Calculations on Mg on Ga's site next to Sn on Ga's site in beta-Ga2O3 in C2/m (charge +1, spin 1/2, on the Ga site with 6 O at a mean 2.00 Å and the Ga site with 6 O at a mean 2.00 Å, about C1 symmetry, nucleus: Ga with 6 O at 1.93 to 2.09 Å, 2.09 Å from the atom with the most spin) with r2SCAN on HSE06 geometries (remark: the isotropic part lacks core polarization; in a test radical the isotropic part was over 25% off the all-electron value) yield an isotropic hyperfine parameter a(⁶⁹Ga) of -42.3 MHz and a b(⁶⁹Ga) (axial hf term, A∥ = a + 2b) of -0.59 MHz.
With DD-PBE0 on HSE06 geometries, we obtain for a manganese-on-gallium substitution (MnGa) in cubic GaAs (charge 0, spin 2, about C3v symmetry, nucleus: Ga with 4 As at 2.43 to 2.46 Å, 4.04 Å from the atom with the most spin, mean of 6 alike) (remark: the isotropic part lacks core polarization) an isotropic hyperfine parameter a(⁶⁹Ga) of 20.5 MHz and a b(⁶⁹Ga) (axial hf term, A∥ = a + 2b) of 0.85 MHz.
With r2SCAN on HSE06 geometries, we obtain for a defect pair of a lithium-on-gallium substitution and a calcium-on-gallium substitution (LiGa–CaGa) in wurtzite GaN in P6₃mc (charge -2, spin 1/2, about Cs symmetry, nucleus: Ga with 4 N at 1.92 to 1.96 Å, 4.65 Å from the atom with the most spin, mean of 2 alike) (remark: the isotropic part lacks core polarization; in a test radical the isotropic part was over 25% off the all-electron value) an isotropic hyperfine parameter a(⁶⁹Ga) of 1.66 MHz and a b(⁶⁹Ga) (axial hf term, A∥ = a + 2b) of 1.91 MHz.
Calculations on a defect pair of a lithium-on-zinc substitution and an aluminum-on-zinc substitution (LiZn–AlZn) in InGaZnO₄ in P2/m (Ga and Zn ordered in rows, charge +1, spin 1/2, about C1 symmetry, nucleus: Ga with 5 O at 1.87 to 2.12 Å, 1.92 Å from the atom with the most spin) with r2SCAN on HSE06 geometries (remark: the isotropic part lacks core polarization; in a test radical the isotropic part was over 25% off the all-electron value) yield an isotropic hyperfine parameter a(⁶⁹Ga) of -79.5 MHz and a b(⁶⁹Ga) (axial hf term, A∥ = a + 2b) of -1.52 MHz.